{"formula": "Cd8Pb", "sg": "I4/mmm", "xc": "HSE06", "remark": "doubtful", "D(E) averaged from about 0.2 eV below to about 0.2 eV above E_F [states/eV per atom]": 0.269}
{"formula": "intermetallic Ta₇Ni", "sg": "I4/mmm, no. 139", "case": "pressurized to 4.5 GPa", "xc": "MS-PBEl", "D(E) averaged from about 0.2 eV below to about 0.2 eV above E_F [states/eV per atom]": 0.707}
{"formula": "intermetallic V₂RhNi", "sg": "P4/mmm, no. 123", "xc": "HISS", "D(E) averaged from about 0.2 eV below to about 0.2 eV above E_F [states/eV per atom]": 0.648, "mean Fermi velocity ⟨v_F⟩ [10⁵ m/s]": 5.124}
{"formula": "lanthanum silver zinc silicide LaAgZn₂Si", "sg": "Imm2, no. 44", "xc": "r2SCAN", "D(E) averaged from about 0.2 eV below to about 0.2 eV above E_F [states/eV per atom]": 0.353}
{"formula": "yttrium germanide YGe₃", "sg": "Cmcm, no. 63", "xc": "PBEsol", "D(E) averaged from about 0.2 eV below to about 0.2 eV above E_F [states/eV per atom]": 0.312, "Hill shear modulus [GPa]": 58.60, "aggregate Young's modulus Y (VRH) [GPa]": 142.3, "Poisson's ratio (Voigt–Reuss–Hill average)": 0.214, "polycrystalline P-wave velocity [km s⁻¹]": 5.032, "transverse elastic wave velocity in the polycrystal [km s⁻¹]": 3.035}
{"formula": "Au₂Co₃Mn₂NNi", "sg": "Fmm2, no. 42", "xc": "HSE06", "D(E) averaged from about 0.2 eV below to about 0.2 eV above E_F [states/eV per atom]": 0.358, "spin polarization near the Fermi level [%]": -40.73, "largest single-site spin moment (m_max) [μ_B]": 3.693}
{"formula": "intermetallic Ca₂MgNi₄Sn₃", "sg": "P4̄m2, no. 115", "xc": "WC", "D(E) averaged from about 0.2 eV below to about 0.2 eV above E_F [states/eV per atom]": 0.645}
{"formula": "iron manganese telluride FeMn₂Te₄", "sg": "C2/m, no. 12", "xc": "PBEsol", "D(E) averaged from about 0.2 eV below to about 0.2 eV above E_F [states/eV per atom]": 0.725, "spin polarization near the Fermi level [%]": -18.68, "largest single-site spin moment (m_max) [μ_B]": 3.161}
{"formula": "MnAl", "sg": "Pm-3m", "measured": "MnAl (τ, P4/mmm): ordered moment = 1.94 μB (for Mn)", "xc": "MN12-SX", "D(E) averaged from about 0.2 eV below to about 0.2 eV above E_F [states/eV per atom]": 0.315, "spin polarization near the Fermi level [%]": -32.99, "largest single-site spin moment (m_max) [μ_B]": 3.463}
{"formula": "Ag5In2Sn", "sg": "I4/mmm", "xc": "MS-B86bl", "D(E) averaged from about 0.2 eV below to about 0.2 eV above E_F [states/eV per atom]": 0.316}
{"formula": "intermetallic TiWAl₆", "sg": "C2/m, no. 12", "case": "+1% [100] uniaxial strain", "xc": "r2SCAN", "D(E) averaged from about 0.2 eV below to about 0.2 eV above E_F [states/eV per atom]": 0.192, "ΔE vs. the undeformed cell [meV/atom]": 1.206, "σ (uniaxial, tension positive) [GPa]": 2.563}
{"formula": "strontium phosphide SrP", "sg": "C2/m, no. 12", "xc": "PBEsol", "remark": "doubtful: the average over energy may be far from the value at the Fermi level itself, and can even change the other way", "D(E) averaged from about 0.2 eV below to about 0.2 eV above E_F [states/eV per atom]": 0.530}
{"formula": "lutetium scandium zinc nitride LuSc₂ZnN", "sg": "P4/mmm, no. 123", "xc": "mBEEF", "D(E) averaged from about 0.2 eV below to about 0.2 eV above E_F [states/eV per atom]": 0.640}
{"formula": "IrPt2Cu3", "sg": "Pmmm", "xc": "HSE06", "D(E) averaged from about 0.2 eV below to about 0.2 eV above E_F [states/eV per atom]": 0.436, "Hill shear modulus [GPa]": 74.39, "aggregate Young's modulus Y (VRH) [GPa]": 199.6, "Poisson's ratio (Voigt–Reuss–Hill average)": 0.341, "polycrystalline P-wave velocity [km s⁻¹]": 4.413, "transverse elastic wave velocity in the polycrystal [km s⁻¹]": 2.167}
{"formula": "Y3Pt2Au3", "sg": "P-62m", "xc": "r2SCAN", "D(E) averaged from about 0.2 eV below to about 0.2 eV above E_F [states/eV per atom]": 0.616}
{"formula": "intermetallic Pt₅Li", "sg": "P4/mmm, no. 123", "xc": "HSE06", "D(E) averaged from about 0.2 eV below to about 0.2 eV above E_F [states/eV per atom]": 0.855, "Hill shear modulus [GPa]": 52.10, "aggregate Young's modulus Y (VRH) [GPa]": 138.6, "stiffness matrix element C11 [GPa]": 291.6, "stiffness matrix element C12 [GPa]": 106.6, "stiffness matrix element C13 [GPa]": 115.2}